Simulation summary

compound  symmetry  case  functional  remark  result
amorphous InGaZnO₄ generated with a cooling rate of 3 K/ps  -  O atom (bonded to 1 In, 1 Ga and 2 Zn; 3.20 Å from the defect) at interstitial H (charge -1; as a hydroxyl; nearest metals Zn at 2.3 Å, Zn at 2.6 Å, Zn at 2.6 Å, In at 2.7 Å and Zn at 2.9 Å)  DFT (r2SCAN)  not checked against measurements; a learned potential made the glass; metals trap two of the electrons, and in HSE06 such forms are almost never as stable as charge +1; includes a lasting rearrangement of the glass; without the cell's charged background, about 0.2 eV higher per unit of positive charge; with the core hole its sign may differ  initial-state O 1s binding energy relative to the average for oxygen in the defect-free film 0.32 eV; O 1s binding energy shift without final-state effects, relative to the same atom in the absence of the defect 0.30 eV
D019 ZrNi₃  -  r2SCAN structure  PBEsol + Boltzmann transport with a constant mean free path  the same calculation in r2SCAN missed its lab check; a component's sign depends on the scattering that is assumed; so anisotropic that a polycrystal's value can lie far from the mean  initial slope dρ_H/dB of the ordinary Hall resistivity for B ∥ a at 295 K (negative if electron-like) -3.74 ×10⁻¹⁰ m³/C; initial slope dρ_H/dB of the ordinary Hall resistivity at 295 K for B ∥ c (negative if electron-like) 13.0 ×10⁻¹⁰ m³/C; ordinary RH at 295 K (low-field limit, directional average, negative if electron-like) 1.84 ×10⁻¹⁰ m³/C
O interstitial near the amorphous SiO₂/amorphous InGaZnO₄ interface  -  2.9 Å into the amorphous InGaZnO4 from interface 2, bonded to 2 O + 1 Zn at charge +2, bonded to 1 In + 1 Si + 2 Zn at charge -2  TASK  one site in one model; one charge is only metastable; the glass itself may hold the carrier; its depth differs with its charge; the same calculation in HSE06 missed its lab check  (+2/+1) charge transition level above the VBM of amorphous InGaZnO₄ -0.53 eV
α-aluminium oxide  -  point defect Fe_{Al}, charge -1, spin 2, about C1 symmetry, nucleus: Al with 6 O at 1.86 to 1.98 Å, 3.43 Å from the atom with the most spin  hybrid DFT (HSE06)  the isotropic part lacks core polarization  ²⁷Al isotropic hyperfine coupling constant 1.89 MHz; axial hyperfine coupling constant b of ²⁷Al with A∥ = a + 2b 0.60 MHz
O⁻ + SnF₂ dissociation channel of isolated SnOF₂⁻  -  -  ωB97M-V//ωB97X-D3(BJ)  not checked against measurements  D(0 K) 3.44 eV
amorphous SiO2 with 4.1 OH per nm²  -  2,2,6,6-tetramethyl-3,5-heptanedione (enol) adsorbed, 1.45 nm² cell  r2SCAN+rVV10  one patch of a glass that a learned potential made; the slab has a lower form  adsorption-induced change in cell dipole moment, positive with the positive end outward 0.16 e Å; ΔE_ZPE of adsorption 0.06 eV; ΔS_ads (harmonic, 250 °C, 1 bar) -201 J/(mol K)
near-interface V_O in a HfO₂/SiO₂/Si(110) heterostructure  -  1.9 Å into the amorphous SiO2 from interface 1, the upper (110) face of Si against SiO2, total charge 0, reaction: Si-Si + H2 → Si-H + H-Si  r2SCAN + harmonic transition-state theory  one path at one site in one model; only H's modes are counted; no tunnelling; not checked against measurements  kH/kD for the forward reaction at 125 °C 2.9; kH/kD for the forward reaction at 400 °C 2.3; KIE (kH/kD) of the reverse reaction at 125 °C 3.5; KIE (kH/kD) of the reverse reaction at 400 °C 2.2
gas-phase dissociative ionization e⁻ + Fe(C2Me2)(CO)3 → Fe(CO)3 + MeC≡CMe⁺ + 2 e⁻  -  C2Me2: 2-butyne  ωB97M-V//ωB97X-D3(BJ)  not checked against measurements; the double hybrid and the other functionals disagree  thermochemical onset at 0 K 10.85 eV
vacuum-separated ZrO₂ (100) slab containing 6 cation planes and constructed from the antipolar orthorhombic structure (space group Pbca)  -  indexed on a 10.1 × 5.3 × 5.1 Å cell, at -3% biaxial strain, bare  r2SCAN+rVV10  not checked against measurements  effective coordination number (ECN) in cation layer 1 from the surface, top and bottom averaged 5.0; effective coordination number (ECN) in cation layer 2 from the surface, top and bottom averaged 5.9; effective coordination number (ECN) in cation layer 3 from the surface, top and bottom averaged 6.9
a Ga vacancy near the interface of Al2O3 on GaN(0001)  -  0.8 Å into the GaN from interface 1, the Ga face, (0001), of GaN against Al2O3, at a site bonded to 3 N + 1 O  hybrid DFT (HSE06)  one site in one model; this method missed its lab check  isotropic N-14 hyperfine coupling constant of the atom with the largest spin density, charge state -1 17.9 MHz
amorphous phase of In-Ga-Zn-O with 4:1:1 cation stoichiometry  -  O atom (bonded to 3 In and 1 Zn; 3.97 Å from the defect) at an O vacancy (charge +2; the missing O was bonded to 2 In, 1 Ga and 1 Zn; nearest metals Ga at 2.3 Å, In at 2.3 Å, In at 2.5 Å, Zn at 2.7 Å and In at 3.6 Å)  DFT (r2SCAN)  not checked against measurements; a learned potential made the glass; includes a lasting rearrangement of the glass; without the cell's charged background, about 0.2 eV higher per unit of positive charge; with the core hole its sign may differ  initial-state O 1s binding energy relative to the average for oxygen in the defect-free film 0.13 eV; O 1s binding energy shift without final-state effects, relative to the same atom in the absence of the defect 0.17 eV
Rh  Fm-3m  in shear on (111) along [11-2], other stresses relaxed  RPBE  -  τ_true(γ = 15.2%) 11.2 GPa; τ_true(γ = 17.5%) 11.0 GPa; τ_true(γ = 21%) 9.27 GPa